1. MnPd2Li (space group Fm-3m), neutral Mn on the Pd site (Mn(Pd)), 32-atom cell, chemical potentials of the pure elements: DFT-PBEsol formation energy 2.13 eV